DFT results

r2SCAN gives the scheelite-type sodium dysprosium double tungstate (100) surface (I-4) an E_surf of 1.01 J/m2.

LDA gives the CsCl-type ZrPd (210) surface an E_surf of 1.94 J/m2.

r²SCAN+rVV10 predicts that the Ag1 As1 In2 S2 (13-3) surface (Cc) has an E_surf of 0.61 J/m2.

r2SCAN predicts that the Ge1 Pd4 Sb1 (011) surface (Pnma) has an E_surf of 1.03 J/m2.

LDA predicts that the Ir2 Si1 (013) surface (Pnma) has an E_surf of 2.39 J/m2.

r²SCAN+rVV10 gives the Cd1 Na2 S2 (010) surface (Ibam) an E_surf of 0.42 J/m2.

r2SCAN gives the (001) surface of TaV2C (Cm) an E_surf of 2.36 J/m2.

r2SCAN gives the In1 Mo6 Rb1 Se6 (10-10) surface (P-6) an E_surf of 0.14 J/m2.